compound, space group, system, method, remark, result
F occupying the oxygen site in amorphous 1:4:1 In-Ga-Zn oxide, -, "O site, originally CN = 3 with r(O–Ga) = 1.83, 1.87 Å and r(O–In) = 2.25 Å, EC − EF = 0, w.r.t. ½F2 and ½O2", HISS, a learned potential made the glass; not checked against measurements; one site in one model, E^f (q = +1) 0.29 eV; E^f (q = -1) 0.94 eV
Cu(111) (clean surface), -, "reaction [C2H3O2]* + AlMe2(OiPr) → Me* + [C2H3O2]AlMe(OiPr)* (AlMe2(OiPr) = isopropoxodimethylaluminium) at a full inhibitor layer of acetic acid (bound by AcOH → C2H3O2* + ½ H2; 6.7 per nm²), less one molecule per cell,, 1.48 nm² surface unit cell, gas-phase pressure of 10 Pa", transition-state theory on optB88-vdW//r2SCAN+rVV10, not checked against measurements; with estimated vibrations, "Ea(from adsorbed state, 250 °C) in the Arrhenius rate law 0.64 eV; log10 of the first-order rate constant for reaction of the adsorbed species, in s⁻¹, at 250 °C 6.9; log10(k_−1/s⁻¹) for the reverse step at 250 °C -1.3; base-10 logarithm of the per-site forward rate in s⁻¹ at 250 °C, assuming no reverse reaction 3.9"
ZrF3⁺ + NH2⁻ channel in the electron-impact ion-pair dissociation of gas-phase ZrF3(NH2), -, -, PBE0-D3(BJ)//ωB97X-D3(BJ), not checked against measurements, thermodynamic threshold (T = 0 K) 11.63 eV
Al3Ta intermetallic, I4/mmm, "point defect Al_{i}, aluminum split-interstitial pair centered on an aluminum lattice site, approx. ⟨001⟩-oriented, Strukturbericht D0_22", RPBE + dilute-defect thermodynamics, not checked against measurements, "apparent activation energy of defect formation at 300 °C in the perfectly stoichiometric compound 3.93 eV; E_f^eff (300 °C, 0.2 at.% excess Al) 3.54 eV; E_f^eff (300 °C, 0.2 at.% excess Ta) 4.22 eV"